Calculated properties

alpha-aluminium oxide in R-3c, complex formed by a hafnium atom occupying an aluminum lattice site and an interstitial hydrogen atom (Hf_Al–H_i), charge +1, spin 1/2, about C1 symmetry, nucleus: O with 3 Al at 1.86 to 1.99 Å, 1 Hf at 2.00 Å and 1 H at 2.10 Å, 2.1 Å from the atom with the most spin, mean of 2 alike
functional: HSE
remark: this charge is never the stable one
¹⁷O A-tensor eigenvalue of smallest magnitude: -1.60 MHz
intermediate-magnitude principal value of the ¹⁷O hyperfine tensor: -1.73 MHz
largest-magnitude principal value of the ¹⁷O hyperfine tensor: -24.9 MHz
A_iso^core(¹⁷O): 5.75 MHz

monoclinic hafnium dioxide in P21/c, complex formed by a scandium atom occupying a hafnium lattice site and a tin atom occupying a hafnium lattice site (Sc_Hf–Sn_Hf), charge 0, spin 1/2, about C1 symmetry, nucleus: O with 3 Hf at 2.03 to 2.16 Å, 2.78 Å from the atom with the most spin
functional: HSE
¹⁷O A-tensor eigenvalue of smallest magnitude: 0.40 MHz
intermediate-magnitude principal value of the ¹⁷O hyperfine tensor: 0.79 MHz
largest-magnitude principal value of the ¹⁷O hyperfine tensor: -24.7 MHz
A_iso^core(¹⁷O): 7.05 MHz